Calculated properties

DFT (r2SCAN) gives zircon-type scandium arsenate an electron effective mass of 0.55 electron masses.

DFT-LDA predicts that HgZn2SSe2 [Cm] (remark: doubtful: the gap is so narrow that the bands may be inverted) has an electron effective mass of 0.04 electron masses.

optB88-vdW predicts that Sc2Zr2O7 [C2/m] has an electron effective mass of 1.00 electron masses.

PBEsol+U+SOC gives CrAlSe3 [P2_1/m] (remark: doubtful) an electron effective mass of 1.18 electron masses.

DFT (PBEsol) gives Sc2AlIn3N6 [P31m] an electron effective mass of 0.21 electron masses.

hybrid DFT (HSE06) predicts that NaICl2 [P63/mmc] has an electron effective mass of 0.58 electron masses.

optB88-vdW gives BaCaZnNSb [P2_1/m] an electron effective mass of 0.78 electron masses.

rVV10 gives a 2D form of Sb2STe2 [Pm] (1 ML) an electron effective mass of 0.12 electron masses.

TASK predicts that CdBeZnHgTe4 [I-4] (remark: doubtful) has an electron effective mass of 0.16 electron masses.

SCAN+rVV10 gives CsNaCdO2 [C2/c] an electron effective mass of 0.33 electron masses.

DFT (r2SCAN) gives Ca2Nb2O7 [C2/m] (remark: doubtful) an electron effective mass of 2.55 electron masses.

DFT (PBEsol) predicts that Y2Ge3N4O3 [P-42_1m] has an electron effective mass of 0.47 electron masses.

DFT (r2SCAN) predicts that AgCu2AsS4 [Pmn2_1] has an electron effective mass of 0.13 electron masses.

r2SCAN+D3(BJ)-ATM gives BeZn2S3 [Imm2] (remark: doubtful) an electron effective mass of 0.42 electron masses.

TASK gives a sheet of ZrSnSe4 [P21/m] (1 layer) an electron effective mass of 0.66 electron masses.

DFT (PBEsol) gives ordered K2PdTe1.5Se0.5 [Cm] an electron effective mass of 0.51 electron masses.

DFT-LDA predicts that a 2D form of Sn3S4Se2 [C2/m] (1 ML) (remark: doubtful) has an electron effective mass of 0.31 electron masses.

r2SCAN+D4 gives SrIn2I4 [C2/m] an electron effective mass of 0.47 electron masses.

HISS predicts that a sheet of ZrSnS4 [C2/m] (1 layer) has an electron effective mass of 0.83 electron masses.

DFT-LDA gives a 2D form of Mg2VBr6 [C2/m] (1 ML) (remark: doubtful: differences from other cells or methods may come from unequal k-meshes, smearings or other settings) an electron effective mass of 1.71 electron masses.

HLE17 gives Ag2CdP2S6 [C2/c] an electron effective mass of 0.35 electron masses.

DFT (PBEsol) gives Li5CuSb2S8 [P1] (remark: doubtful) an electron effective mass of 0.42 electron masses.

DFT-LDA gives Na2ZnPH [P21/m] an electron effective mass of 0.54 electron masses.

DFT (PBEsol) predicts that Li2CaBr4 [C2/m] has an electron effective mass of 0.36 electron masses.